Simulation summary

r²SCAN+rVV10 gives a Cl atom (bonded to Si of the surface; one of 2 alike) of reacted SnCl4 (split into Cl2Sn (on Si) and 2 × Cl (on Si)) on bare Si(100) in the p(2×2) buckled-dimer reconstruction (adsorbate coverage of 0.85 per nm²) (remark: other products may be lower) a bond length Cl-Si (to the surface) of 2.09 Å and a height above the adsorbate-free surface's top heavy atom of 1.6 Å.
transition-state theory with Eckart tunneling on ωB97M-V//ωB97X-D3(BJ) predicts that the gas-phase abstraction Ru(cymene)(tmm) + H → Ru(cyclo[C(CH(CH2)(CH3))CHCHC(CH3)CHCH])(tmm) + H2 (cymene: p-cymene, tmm: trimethylenemethane) (remark: not checked against measurements) has a log10 of the rate constant in cm³ molecule⁻¹ s⁻¹ (100 °C, high-pressure limit) of -16.3, a log10 of the rate constant in cm³ molecule⁻¹ s⁻¹ (200 °C, high-pressure limit) of -15.2, a log10 of the rate constant in cm³ molecule⁻¹ s⁻¹ (300 °C, high-pressure limit) of -14.4 and a log10 of the rate constant in cm³ molecule⁻¹ s⁻¹ (400 °C, high-pressure limit) of -13.8.
r²SCAN+rVV10 gives Mn-for-Hf substitution at the (010)-plane 180° ferroelectric domain wall in o-phase (Pca2_1) Hf₀.₅Zr₀.₅O₂ (X2^- mode changes sign across the DW, polar layers unshifted (locally Pbca), [001] layered cation ordering, q = 0, site (0, 0, 0) in the nonpolar reference cell, 1 defect/53 Å² of DW) (remark: not checked against measurements) a binding energy to the wall (positive if they attract) of -0.001 eV and a size of its energy difference between the two domains of 0.001 eV.
ωB97M-V/SMD//B3LYP-D4 with no outer waters predicts that the aqueous complexation reaction [Cu(H₂O)₆]2+ + C₂H₃N₃ = [Cu(C₂H₃N₃)(H₂O)₅]2+ + H₂O (ligand, in any protonation state: 1,2,4-triazole) (remark: this method missed its lab check; the method's mean absolute error on like measurements is 8.1 log units) has a log10 of the binding constant at 25 °C of 3.5 and a standard Gibbs energy of reaction at 25 °C of -19.8 kJ/mol.
LDA gives polar orthorhombic (Pca21) Hf0.5Zr0.5O2 with Cd on 6.25% of the cation sites and compensating vacancies on 3.12% of the O sites (stress-free, one quasi-random Hf15Zr15Cd2O62 cell) (remark: not checked against measurements) a Hill bulk modulus of 219 GPa and a Hill shear modulus of 98 GPa.
RPBE on r²SCAN geometries predicts that dissolved Al in IrO2 (P42/mnm) (rich limits set by the pure elements or spontaneous vacancies, ignoring other compounds) (remark: the same calculation in r2SCAN missed its lab check) has an equilibrium activation energy of diffusion by Ir vacancies, from its most stable site (Ir-rich) of 6.32 eV and an equilibrium activation energy of diffusion by Ir vacancies, from its most stable site (O-rich) of 4.49 eV.
r²SCAN-D4//PBE0-D3(BJ) predicts that the gas-phase reaction Cd(NEtMe)2 → CdH(NEtMe) + MeN=CHMe (remark: not checked against measurements) has an activation enthalpy at 298 K (one step) of 154.9 kJ/mol.
r²SCAN-D4//ωB97X-D3(BJ) predicts that the gas-phase dissociative ionization e⁻ + AlH2(NHMe) → AlH(NHMe)⁺ + H + 2 e⁻ (remark: not checked against measurements) has a thermochemical threshold energy at 0 K of 10.38 eV.
r²SCAN+rVV10 gives acetylacetone (enol) adsorbed on GaN(0001), with OH on three in four of the top Ga atoms and H2O on the rest (adsorbed as the whole molecule, 0.95 per square nanometre) (remark: not checked against measurements; the slab has an unscreened polarization field; the surface is metastable, as it has a lower form) an adsorption energy (negative if bound) of -0.72 eV.
RPBE//rev-vdW-DF2 predicts that cyclo-CCCCHCH_ads at the Al/Ir-terminated IrAl(110) surface (remark: the same calculation in rev-vdW-DF2 missed its lab check) has a formation energy (against CH4(g) and H2(g)) of 9.41 eV.
LC-ωPBE-D3(BJ)/SMD//B3LYP-D4 gives the NH₂O⁻-induced splitting of the Si–N bond of the water-solvated silicon nitride cluster SiF₃-N(SiH₃)₂ (3 additional explicit H₂O, etchant at 1 mol L⁻¹, associative reaction path) (remark: this method missed its lab check) a Gibbs energy of the reactant complex relative to the separated reactants (25 °C) of 280.6 kJ/mol, a Gibbs energy of the first intermediate relative to the separated reactants (adduct, 25 °C) of -30.9 kJ/mol, a Gibbs energy of the second transition state relative to the separated reactants (Si-O forms and H transfer, 25 °C) of -19.2 kJ/mol, a Gibbs energy of the second intermediate relative to the separated reactants (adduct, 25 °C) of -73.9 kJ/mol, a Gibbs energy of the third transition state relative to the separated reactants (Si-N breaks, 25 °C) of -49.7 kJ/mol and a Gibbs energy of the third intermediate relative to the separated reactants (adduct, 25 °C) of -89.2 kJ/mol.
LAK on r²SCAN geometries predicts that an O atom (bonded to 1 In and 2 Ga; 3.66 Å from the defect) at interstitial H (charge -1; as a hydroxyl; nearest metals Ga at 2.4 Å, In at 2.5 Å, In at 2.6 Å, In at 2.8 Å and Ga at 3.0 Å) in low-density a-InGaZnO₄ model with ρ = 4.75 g·cm⁻³ (remark: such values missed their lab check; a learned potential made the glass; it may ionize in a larger cell; metals trap two of the electrons, and in HSE06 such forms are almost never as stable as charge +1) has a quadrupole coupling C_Q of ¹⁷O of 4.89 MHz.
r²SCAN+rVV10 predicts that the reaction Si-O + H2O → Si-OH + H-O of one molecule with one Si-O bond in FSG (SiOF) with 7 at.% F (modeled as Si₃₆F₈O₆₈) (at one 1.63 Å bond picked for a low transition state and for a low product, with the attacked Si bonded to 4 O, and the leaving O to 2 Si at an angle of 123° to the bond, before the molecule comes) (remark: the glass is a bond-switching model) has a Bader charge of the attacked Si of 3.26 e and a Bader charge of the leaving O of -1.63 e.
r²SCAN + T-matrix and Boltzmann transport predicts that a Li_Al center in wurtzite aluminum nitride (P6₃mc) (neutral defect with 2 unpaired electrons, concentration 1 × 10²⁰ cm⁻³) (remark: this method missed its lab check; leaves out scattering by the defect's spin or reorientation; the change in the bonds probably reaches beyond the atoms calculated; rough, as its electronic state depends on the k-points) has a mean phonon-defect scattering rate (2 THz) of 1.5 ns⁻¹, a mean phonon-defect scattering rate (3 THz) of 7.7 ns⁻¹, a mean phonon-defect scattering rate (4 THz) of 25 ns⁻¹, a mean phonon-defect scattering rate (6 THz) of 130 ns⁻¹, a mean phonon-defect scattering rate (8 THz) of 160 ns⁻¹ and a mean phonon-defect scattering rate (12 THz) of 150 ns⁻¹.
HSE06 ΔSCF on r²SCAN+rVV10 geometries predicts that an O atom (in C3H10HfNO2; bonded to H and Hf; accepting an H bond from O; one of 2 alike) of the adsorbed product of the step O-Hf(NEtMe)2(OH)* + H2O → O-Hf(NEtMe)(OH)2* + HNEtMe (earlier: Hf(NEtMe)4 binds at O-H and loses NEtMe as HNEtMe, then H2O replaces the grafted group's NEtMe with OH, releasing HNEtMe) on α-cristobalite SiO₂(101) slab with single (Q3) silanols at a coverage of 4.9 nm⁻² (adsorbate coverage of 0.61 per nm²) (remark: not checked against measurements; the product may have lower forms) has a core-level O 1s binding-energy shift (relative to O bonded to 2 H in gaseous H2O) of -2.27 eV.
r²SCAN on r²SCAN+rVV10 geometries predicts that a Si atom (in SiH3; bonded to 3 H, and to 2 Hf of the surface) of reacted Si2H6 (split into SiH3 (on O) and SiH3 (on Hf)) on clean m-HfO₂(-111) (adsorbate coverage of 0.76 per nm²) (remark: other products may be lower) has a Bader charge of Si (ground state) of 1.43 e, a Bader charge of Si (with the core hole, counting its charge) of 0.93 e and an adsorbate's gain of Bader electrons with the core hole (which overstates the charge transfer) of 0.33.
optB88-vdW//rev-vdW-DF2 predicts that the reaction Me-amd* + O* → CH3NC(CH3)NCH2* + OH* on Ru(0001) (Me-amd: N,N'-dimethylacetamidinate) (remark: not checked against measurements) has a reaction energy (each species adsorbed separately) of 0.36 eV.
PBE0-D3(BJ)/SMD//B3LYP-D4 predicts that the aqueous cleavage of the Si-O bond of SiF2-O in the ring SiF2O(SiH2O)2 (a cluster model of strained SiO2) by acid hydrolysis with H3O⁺ (3 further explicit waters, etchant at 1 mol/L, an alternative to the lowest path found, associative path) (remark: this method missed its lab check; probably too high, as the hydronium must stay beside the bond) has a Gibbs energy barrier at 25 °C (largest rise from the reactants or any minimum reached first) of 82.3 kJ/mol.
LDA predicts that a bilayer of MoSSe (Se-Mo-S from the bottom) on MoSSe (S-Mo-Se from the bottom) midway between AbA BcB and AbA CaC stacking (stacking listed bottom to top, anions in uppercase, symmetric dual-gate doping, electronic temperature 300 K, fixed atomic positions) (remark: not checked against measurements) has an electronic free energy relative to AbA BcB stacking with 3×10¹³ holes per cm² of 18.52 meV per unit cell, an electronic free energy relative to AbA BcB stacking with 1×10¹³ holes per cm² of 17.93 meV per unit cell, an electronic free energy relative to AbA BcB stacking with 0.3×10¹³ holes per cm² of 17.64 meV per unit cell, an electronic free energy relative to AbA BcB stacking with no carriers of 17.50 meV per unit cell, an electronic free energy relative to AbA BcB stacking with 0.3×10¹³ electrons per cm² of 17.51 meV per unit cell and an electronic free energy relative to AbA BcB stacking with 1×10¹³ electrons per cm² of 17.49 meV per unit cell.
B2GP-PLYP-D3(BJ)//ωB97X-D3(BJ) gives the gas-phase dissociative ionization e⁻ + 4-FC6H4NH2 → C6H6N⁺ (SMILES Nc1cc[c]cc1) + F + 2 e⁻ (parent molecule: 4-fluoroaniline) (remark: this method's mean absolute error is over its lab check's limit) a thermochemical threshold energy at 0 K of 13.05 eV.
r²SCAN predicts that a Zn atom (neighbours O at 1.95, 2.02, 2.03, 2.10 and 2.33 Å; nearest metal Ga at 2.80 Å) in amorphous In-Ga-Zn-O (In:Ga:Zn = 1:4:1) (melt-quench model no. 2, without defects) (remark: not checked against measurements; a learned potential made the glass) has an initial-state Zn 1s binding-energy shift (relative to its element's mean in the defect-free film) of 0.08 eV.
r²SCAN gives an O atom (bonded to 4 In; 3.45 Å from the defect) at an O vacancy (charge 0; the missing O was bonded to 3 In and 1 Ga; nearest metals In at 2.1 Å, In at 2.1 Å, Ga at 2.2 Å, In at 2.4 Å and In at 2.6 Å) in amorphous In-Ga-Zn-O (In:Ga:Zn = 3:1:1) (remark: such values missed their lab check; a learned potential made the glass; it may ionize in a larger cell) a quadrupole coupling C_Q of ¹⁷O of -2.73 MHz and a field-gradient asymmetry η of 0.23.
r²SCAN + a Boltzmann size-effect model predicts that hexagonal rhenium diboride (P6₃/mmc) (no grain boundaries, completely diffuse surface scattering, orientation average) (remark: not checked against measurements; its bulk resistivity comes from a calculation that missed its lab check) has a square-wire resistivity at 295 K (5 nm wide) of 38.3 μΩ cm, a square-wire resistivity at 295 K (10 nm wide) of 23.7 μΩ cm, a square-wire resistivity at 295 K (20 nm wide) of 16.3 μΩ cm and a square-wire resistivity at 295 K (50 nm wide) of 11.9 μΩ cm.
PBEsol + Boltzmann transport with a constant mean free path predicts that MoCo₂B₄ (Immm) (r²SCAN geometry, a < b < c setting) (remark: the same calculation in r2SCAN missed its lab check) has an apparent carrier density from the size of the mean Hall coefficient at 295 K of 4.58 ×10²² cm⁻³ and a Hall mobility at 295 K per nm of mean free path of 0.936 cm²/(V s).
ωB97M-V//ωB97X-D3(BJ) gives removal of one neutral hydrogen atom from gaseous RuH(CO)₄⁻ to leave Ru(CO)₄⁻ (remark: not checked against measurements; far from the other functionals) a dissociation energy at 0 K of 3.13 eV.
r²SCAN gives the v_Ti-Zr_Ti associate in rock-salt titanium nitride (most stable configuration on the diffusion path) (remark: not checked against measurements) a lowest principal value of the elastic dipole (positive if it expands the crystal) of 4.2 eV, a middle principal value of the elastic dipole (positive if it expands the crystal) of 4.9 eV and a highest principal value of the elastic dipole (positive if it expands the crystal) of 6.2 eV.
PBEsol on r²SCAN+rVV10 geometries predicts that a free-standing (101) slab of tetragonal (P42/nmc) HfO₂ with 6 cation layers (indexed with a = 3.6 Å, b = 3.6 Å, c = 5.2 Å, no adsorbates, Be-doped in the first cation layer, 1 Be on Hf sites and 1 O vacancy per 45 Å² cell) (remark: the same calculation in r2SCAN+rVV10 missed its lab check; the doped film is only metastable; the doped film is only metastable with the dopants in the middle) has a segregation energy from the film's middle (negative if favorable) of -1.893 eV per Be.
scalar-relativistic r²SCAN gives an isolated pair of neutral Mg and Rb atoms (lowest electronic state found, spin-unrestricted) a net number of unpaired spins (1.1 Å apart) of 1, a net number of unpaired spins (1.2 Å apart) of 1, a net number of unpaired spins (1.3 Å apart) of 1, a net number of unpaired spins (1.4 Å apart) of 1, a net number of unpaired spins (1.5 Å apart) of 1 and a net number of unpaired spins (1.6 Å apart) of 1.
r²SCAN+rVV10 predicts that a free-standing (110) film of 8 cation layers cut from cubic (fluorite, Fm-3m) CeO2 (with 2 HF taken up on each face per 42 Å² cell) (remark: not checked against measurements; sensitive to the arrangement of H) has an effective coordination number in cation layer 7 (counted from the face with the higher vacuum level) of 7.9 and an effective coordination number in cation layer 8 (counted from the face with the higher vacuum level) of 6.5.
LDA gives monoclinic ZrO₂ (P21/c) (film constrained in plane to the (011) net of the polar phase, biaxially strained by -3%, in its own energetically favored orientation) (remark: not checked against measurements) a shortest edge of the pseudocubic cell of 5.057 Å, a middle edge of the pseudocubic cell of 5.136 Å and a longest edge of the pseudocubic cell of 5.350 Å.
harmonic transition-state theory on RPBE//rev-vdW-DF2 predicts that the elementary step SiClF₃* → SiClF₂* + F* at the Ni/Si-terminated (111) surface of NiSi (remark: the saddle is mainly another motion than the bond's breaking) has a log10 of the backward rate constant in s⁻¹ (300 °C, per site at unit coverages) of -4.0 and a log10 of the reaction probability per collision from the gas (300 °C) of -13.3.
HSE06 on r²SCAN geometries gives the 90-degree Shockley partial in boron phosphide (F-43m) (Burgers vector 1/6⟨112⟩, line along ⟨110⟩, glide plane (111), core structure: glide set, with the single-period reconstruction, dipole array with cores 16 Å apart) (remark: not checked against measurements; the cell has little or no gap, so it may not be converged; an electronic state is unsure) a line energy (core, elastic and stacking fault parts, mean of the B and P cores) of 1.208 eV/Å.